At the PET-MAD-S 1.6 (machine-learned potential) level, GaAlSb2 (Cm) shows a formation energy of -0.24 eV per atom. At the GGA-PBEsol level, Ga₄P₃As (#38) shows a formation energy of -0.37 eV per atom. At the GGA-PBE level, Ag₆GaBi (#25) shows a formation energy of 0.08 eV per atom. According to GGA-PBE, Be₅Zn (#191) has a formation energy of 0.13 eV per atom. At the GGA-PBEsol level, Ga₂AlAs₃ (#115) (P4̄m2 ordered phase, 22% dissimilar pairs) shows a formation energy of -0.35 eV per atom. At the GGA-PBE level, ZrMnNi (#38) shows a formation energy of -0.29 eV per atom. According to GGA-PBEsol, SrCaF₄ (#227) has a formation energy of -3.95 eV per atom. According to SevenNet-l3i5 (machine-learned potential), In2Al5As7 (I-4m2) has a formation energy of -0.41 eV per atom. According to SCAN, Pt4GeSi3 (Pm) (remark: doubtful: it includes the strain energy of another functional's geometry) has a formation energy of -0.76 eV per atom. According to GGA-PBE, LaNi₃In₆ (#59) has a formation energy of -0.31 eV per atom. According to r²SCAN, Sr2TiSnO6 (P4/mmm) has a formation energy of -2.98 eV per atom. At the r²SCAN level, GeSb₂Te₄ (#119) (remark: doubtful: it includes the strain energy of another functional's geometry) shows a formation energy of 0.02 eV per atom. Experiment gives GeSb2Te4 (phase not stated) a formation enthalpy of -92 kJ/mol. At the GGA-PBE level, SrCaH4 (Pmn21) shows a formation energy of -0.54 eV per atom. At the WC level, SrPbTi₂O₆ (#107) (remark: doubtful: it includes the strain energy of another functional's geometry) shows a formation energy of -2.80 eV per atom. According to GGA-PBEsol, Sr₂BiNbO₆ (#25) has a formation energy of -2.42 eV per atom. According to PET-OMAD-S (machine-learned potential), K₂CuBiI₆ (#225) has a formation energy of -0.86 eV per atom. At the revPBE+D3(BJ) level, thortveitite-type Mg₂As₂O₇ shows a formation energy of -1.60 eV per atom. At the GGA-PBE level, Zn₄SnSiO₈ (#82) (remark: doubtful: it includes the strain energy of another functional's geometry) shows a formation energy of -1.62 eV per atom. At the r²SCAN level, Ni2ZnCu (Fm-3m) shows a formation energy of -0.11 eV per atom. According to LDA, Sc3In2Ga3 (P-6m2) has a formation energy of -0.38 eV per atom. According to GGA-PBEsol, ZrSiC2 (P3m1) has a formation energy of -0.05 eV per atom. According to GGA-PBE, Ti₃WAl₈ (#38) (remark: doubtful: it includes the strain energy of another functional's geometry) has a formation energy of -0.32 eV per atom. At the GGA-PBEsol level, TiWB₃ (#63) shows a formation energy of -0.58 eV per atom. At the r²SCAN level, LiV2O4 (P21/m) (remark: doubtful: it includes the strain energy of another functional's geometry) shows a formation energy of -2.56 eV per atom. At the WC level, InAgCu₂ (#164) shows a formation energy of 0.19 eV per atom. According to PET-OMat-S (machine-learned potential), AuZn3 (R-3m) has a formation energy of -0.05 eV per atom. Experiment gives AuZn3 (Pm-3n) a formation enthalpy of -93.8 kJ/mol, or -0.243 eV/atom (298 K). According to SevenNet-0 (machine-learned potential), a sheet of MgCuClBr3 has a formation energy of -1.07 eV per atom. At the LDA level, ZrTi₃Si₄ (#6) shows a formation energy of -0.90 eV per atom. At the PBEsol+SOC level, ThAs (Pm-3m) shows a formation energy of -1.14 eV per atom. According to r²SCAN, GaAlN2 (R3m) (R3m order with 12% unlike pairs) has a formation energy of -1.12 eV per atom. At the PET-OMat-S (machine-learned potential) level, HfRuWN₃ (#107) shows a formation energy of -0.39 eV per atom. At the r²SCAN level, TaSi2 (P6/mmm) (remark: doubtful: it includes the strain energy of another functional's geometry) shows a formation energy of 0.08 eV per atom. Experimentally, TaSi2 (P6222) has a formation enthalpy of -28.466 kcal/mol (298 K).